Simulation summary

compound & symmetry & case & functional & remark & result \\
\hline
InGa3Al2N6 & P3m1 & - & GGA-PBEsol & - & density 5.455 g/cm³; mean distance to the nearest neighbour 1.934 Å; lattice constant a 3.204 Å; lattice constant c 15.82 Å; mean distance from the N site to its 4 nearest neighbours 1.969 Å \\
ordered Sn$_{0.5}$Ge$_{0.5}$C$_7$ & P$\bar{4}$m2, No. 115 & - & GGA-PBE & - & mean electron mass 0.42 electron masses \\
NaNiVO4 & Cmcm & - & GGA-PBE & doubtful & mean electron mass 5.83 electron masses \\
MgSn2O3 & - & sheet & PBE+D3(BJ) & - & ionization potential 4.9 eV \\